{"compound": "single gas-phase pair of neutral Os and Hg atoms", "system": "lowest-lying state found, measured from the free-atom dissociation limit", "method": "scalar-relativistic LDA", "remark": "not checked against measurements; lacks spin-orbit coupling, which matters here", "potential energy of interaction with the atoms 1.2 Å apart [eV]": 134.6, "potential energy of interaction with the atoms 1.3 Å apart [eV]": 86.89, "potential energy of interaction with the atoms 1.4 Å apart [eV]": 56.39, "potential energy of interaction with the atoms 1.5 Å apart [eV]": 36.71, "potential energy of interaction with the atoms 1.6 Å apart [eV]": 23.96, "potential energy of interaction with the atoms 1.8 Å apart [eV]": 9.554}
{"compound": "single gas-phase pair of neutral Re and Tl atoms", "system": "lowest-lying state found, measured from the free-atom dissociation limit", "method": "scalar-relativistic Hartree-Fock", "remark": "not checked against measurements; lacks spin-orbit coupling, which matters here", "potential energy of interaction with the atoms 1.2 Å apart [eV]": 148.2, "potential energy of interaction with the atoms 1.3 Å apart [eV]": 100.1, "potential energy of interaction with the atoms 1.4 Å apart [eV]": 68.72, "potential energy of interaction with the atoms 1.5 Å apart [eV]": 47.35, "potential energy of interaction with the atoms 1.6 Å apart [eV]": 32.60, "potential energy of interaction with the atoms 1.8 Å apart [eV]": 15.04}
{"compound": "single gas-phase pair of neutral La and Pb atoms", "system": "lowest-lying state found, measured from the free-atom dissociation limit", "method": "scalar-relativistic r²SCAN", "remark": "not checked against measurements", "potential energy of interaction with the atoms 0.4 Å apart [eV]": 9612.5, "potential energy of interaction with the atoms 0.45 Å apart [eV]": 6765.7, "potential energy of interaction with the atoms 0.5 Å apart [eV]": 4914.4, "potential energy of interaction with the atoms 0.6 Å apart [eV]": 2706.8, "potential energy of interaction with the atoms 0.7 Å apart [eV]": 1568.8, "potential energy of interaction with the atoms 0.8 Å apart [eV]": 959.8}
{"compound": "an isolated pair of neutral Lu and Hg atoms", "system": "lowest electronic state found, relative to the separate atoms", "method": "scalar-relativistic PBE0", "remark": "not checked against measurements", "potential energy of interaction with the atoms 2.8 Å apart [eV]": -0.237}